First-principles data

According to r²SCAN, an O atom (bonded to 1 Ga and 2 Zn; 2.90 Å from the defect) at an O vacancy holding one H (charge +1; as H on metal; the missing O was bonded to 1 In and 3 Zn; nearest metals Zn at 1.8 Å, Zn at 2.0 Å, In at 2.2 Å, Zn at 2.6 Å and Ga at 3.3 Å) in a-InGaZnO4 (remark: not checked against measurements; a learned potential made the glass; without the cell's charged background, about 0.2 eV higher per unit of positive charge; with the core hole its sign may differ) has an initial-state O 1s core-level shift (CLS) from the mean O binding energy in the defect-free film of 0.01 eV and an O 1s binding energy shift in the initial-state approximation, relative to the same atom without the defect of 0.35 eV.